| formula | case | functional | remark | initial-state O 1s core-level binding energy shift relative to the O average in the defect-free film [eV] | O 1s binding energy shift without final-state effects, relative to the same atom in the absence of the defect [eV] |
|---|---|---|---|---|---|
| amorphous InGaZnO4 | O atom (neighbours Ga at 1.82 Å (which has 4 O), Zn at 1.92 Å (4 O), Zn at 2.01 Å (4 O); 3.04 Å from the defect) at an O vacancy holding two H (charge 0; as two H on metals; the missing O was bonded to 1 Ga and 3 Zn; nearest metals Zn at 1.7 Å, Zn at 1.9 Å, Zn at 2.5 Å, Ga at 3.1 Å and In at 3.4 Å) | r²SCAN | not checked against measurements; a learned potential made the glass; with the core hole its sign may differ | -0.46 | -0.63 |